crystal  symmetry  method  result
sodium copper sulfide (NaCu3S2)  C2/m  DD-r²SCANH with spin-orbit coupling  calculated energy gap 1.44 eV
CsAgBr3  P63/mmc  r²SCAN  calculated energy gap 0.00 eV
PoO2  P-3m1  r²SCAN+D4  magnetic moment 0.00 μ_B/atom
BaMn2GeAs  I4mm  r²SCAN  formation energy -0.70 eV per atom